P substituting for Al at the coincidence interface of RuAl(110) with Ti-terminated TiN(111), solute replacing Al, d = 1.3 Å from the interface plane, solute density 1/1.64 nm⁻², coincidence cell 13:21, twist 11.3°, ε(TiN) = 1.7%, -1.2% by r²SCAN (remark: not checked against measurements; an idealized interface, with no sites tried inside the TiN) → E_seg vs. substitutional solute in bulk RuAl (E_seg < 0: segregation favored) -0.10 eV
Cu substituting for Al at the Σ3 (111)[1-10] symmetric tilt grain boundary in CsCl-type RuAl, one solute atom per 0.62 nm² by r²SCAN (remark: not checked against measurements) → ΔE_seg for the lowest-energy segregation site, bulk RuAl substitutional reference (negative = attractive) -0.65 eV